Simulation summary

When interstitial W in zinc-blende GaAs [F-43m] (charge +3, spin 3/2, about Td symmetry, nucleus: As with 4 Ga at 2.45 to 2.47 Å, 6.33 Å from the atom with the most spin, mean of 24 alike) is calculated with HSE06 hybrid DFT (remark: the isotropic part lacks core polarization; in a test radical the isotropic part was over 25% off the all-electron value), the ⁷⁵As isotropic hyperfine coupling constant a_iso is 0.40 MHz and the axial hyperfine interaction parameter b for ⁷⁵As (where A∥ = a + 2b) is 0.31 MHz.